First-principles data

Compound  Space group  Method  Result  expt.
SmCu2Ge2 (samarium copper germanide)  I4/mmm, No. 139  r²SCAN  V/N 17.1 Å³ per atom  -
CdAs2  I4122  HSE06  calculated band gap 0.92 eV  band gap 1.0 eV (298 K)